First-principles data

PbSiO4 (I41/amd, tetragonal) by hybrid DFT (HSE06) -> calculated lowest direct bandgap 2.00 eV, calculated Eg (with SOC) 2.03 eV
Rh4Ge3Bi (R3, rhombohedral) by r²SCAN+rVV10 -> net magnetization 0.00 μB per atom
Be2NH3Te2 (Cmc21, orthorhombic) by r²SCAN+rVV10 -> calculated lowest direct bandgap 2.64 eV
Ti15InTl2O12Te6 (P4/mmm, tetragonal) by DFT (r2SCAN) -> calculated electronic band gap 0.00 eV
Ga17In18MnAs35Se (Pm, monoclinic) by r²SCAN+rVV10 -> bulk elastic modulus 65 GPa
TiNb2B6 (R-3m) by DFT (r2SCAN) -> bulk elastic modulus 270 GPa
CdRb2O2 (I4/mmm, tetragonal) by DFT (r2SCAN) -> density 4.31 g cm⁻³, energy above the convex hull of competing phases 48 meV per atom, cohesive energy (E_coh) 2.85 eV atom⁻¹
CsNaC14Bi6 (P6) by r²SCAN+rVV10 -> net magnetization 0.00 μB per atom
AlNb2C MAX phase (P63/mmc, hexagonal) by DFT (r2SCAN) -> volume 14.6 A^3/atom
Sn4CoV (P4/nbm, tetragonal) by DFT (r2SCAN) -> volume 19.9 A^3/atom
Sr4GeSi3O16H8 (P2, monoclinic) by DFT (r2SCAN) -> ΔEf -2.32 eV atom⁻¹
Al5As3SeS2 (Pmc21, orthorhombic) by hybrid DFT (HSE06) -> calculated electronic band gap 3.13 eV
Li2Ni6O7 (R-3m) by r²SCAN+U+rVV10 -> density 6.04 g cm⁻³, energy above the convex hull of competing phases 9 meV per atom
monticellite (calcium magnesium orthosilicate) (Pnma, orthorhombic) by DFT (r2SCAN) -> temperature derivative of the energy gap near 300 K at constant lattice parameters, from r2SCAN lattice dynamics -0.809 meV/K
Mg4Hg2O3 (P-3m1), (0001) surface by DFT (r2SCAN) -> WF 4.51 eV
LiSr2Mg2GaN4 (P21/m), (101) surface, slab: large by the study of adsorption in HSE06 (starting from r²SCAN's structures) (remark: at this coverage) -> hydrogen adsorption energy calculated with the HSE06 hybrid functional -0.87 eV
Nb4Co5Sb5 (I-4) by r²SCAN+rVV10 -> volume 18.0 A^3/atom
PtMgBa (P4/nmm, tetragonal) by DFT (r2SCAN) -> density 7.27 g cm⁻³, energy above the convex hull of competing phases -20 meV per atom, cohesive energy (E_coh) 3.90 eV atom⁻¹, total DOS at the Fermi energy 0.28 per eV per atom
SrCaS2O8 (P-1, triclinic) by hybrid DFT (HSE06) -> calculated electronic band gap 7.83 eV
ZnIr (P-6m2, hexagonal) by DFT (r2SCAN) -> shear modulus μ 111 GPa, Young's modulus (Y) 287 GPa
inverse spinel magnesium ferrite (Imma, orthorhombic) by DFT (r2SCAN) -> density 4.58 g cm⁻³, energy above the convex hull of competing phases -21 meV per atom, cohesive energy (E_coh) 5.27 eV atom⁻¹ [lab value: MgFe2O4 (cubic, Fd-3m): density 4.52 g/cm³]
BeTiSi (10-14) surface (P63/mmc, hexagonal), slab: large by DFT (r2SCAN) -> r²SCAN adsorption energy of Cl -2.49 eV, adsorption energy of OH calculated with the r²SCAN functional -2.35 eV, ΔE(Cl*) − ΔE(OH*) computed with r2SCAN -0.14 eV
Mo11La12O36 (P-1, triclinic) by r²SCAN+U -> density 6.81 g cm⁻³
Sc5Se4S (I4/m, tetragonal) by DFT (r2SCAN) -> density 4.78 g cm⁻³, energy above the convex hull of competing phases 36 meV per atom, cohesive energy (E_coh) 5.19 eV atom⁻¹, total DOS at the Fermi energy 0.38 per eV per atom
Re3MoC2 (P-6m2, hexagonal) by DFT (r2SCAN) -> bulk elastic modulus 396 GPa
Ba4GeO6 (R-3c, rhombohedral) by DFT (r2SCAN) -> ΔEf -2.60 eV atom⁻¹
GdPb11SbTe17 (P1, triclinic) by r²SCAN+rVV10 -> volume 33.4 A^3/atom
NbCsTe3 (P63/mmc, hexagonal) by r²SCAN+rVV10 -> density 5.69 g cm⁻³, energy above the convex hull of competing phases 26 meV per atom, cohesive energy (E_coh) 3.78 eV atom⁻¹, total DOS at the Fermi energy 0.43 per eV per atom
BeSiAs2 (Pna21, orthorhombic), interstitial H (H_i) by the study of a defect (r²SCAN, against HSE06's band edges) -> defect formation energy for a midgap Fermi level, minimized over the allowed atomic chemical potentials 2.03 eV
TiSrBaGeO6 (F-43m, cubic) by DFT (r2SCAN) -> bulk elastic modulus 187 GPa
Ca23HgSb8B8O24 (001) surface (P1, triclinic) by DFT (r2SCAN) (remark: may be polar) -> E_surf 0.76 J/m2
Ge2Nb9S6 (P-62m) by DFT (r2SCAN) -> bulk elastic modulus 121 GPa